First-principles data

Compound  Case  Method  Remark  Harmonic frequency ω [cm⁻¹]
α-cristobalite SiO₂(101) surface with 4.9 single silanol groups per nm²  band of the O-H stretch of weakly hydrogen-bonded OH bonded to Si (one mode per cell) at the reacting site after the step O-H* + Hf(MeCp)2Me(OMe) → O-Hf(MeCp)2Me* + MeOH, 1.6 nm² cell  GGA-PBEsol  such values missed their lab check in r2SCAN+rVV10; the product may have lower forms  3555